First-principles data

[r2SCAN] Rb2Na2SeTe [P4mm, No. 99] (remark: doubtful): reciprocal of the direction-averaged inverse hole effective mass = 1.165 m_e
[r2SCAN+SOC] RhAl3S6 [R-3]: reciprocal of the direction-averaged inverse hole effective mass = 2.373 m_e
[r2SCAN] Rb2CdZrO4 (rubidium cadmium zirconium oxide) [I-4, No. 82]: reciprocal of the direction-averaged inverse hole effective mass = 3.209 m_e
[optB86b-vdW] Rb2Cd2SSe2 [C2/m, No. 12] (remark: doubtful): reciprocal of the direction-averaged inverse hole effective mass = 0.642 m_e
[r2SCAN] FrRbKNaOBr2 [Imm2, No. 44] (remark: doubtful): reciprocal of the direction-averaged inverse hole effective mass = 2.652 m_e
[r2SCAN+D3(BJ)-ATM] TlZnInI2Br4 [C2, No. 5]: reciprocal of the direction-averaged inverse hole effective mass = 0.761 m_e
[SCAN+rVV10] RbGeAs [P3m1] (remark: doubtful: the gap is so narrow that the bands may be inverted): reciprocal of the direction-averaged inverse hole effective mass = 0.228 m_e
[PBEsol] Sr2TiPtO6 [I4/m] (remark: doubtful: two programs disagree under PBEsol): reciprocal of the direction-averaged inverse hole effective mass = 1.808 m_e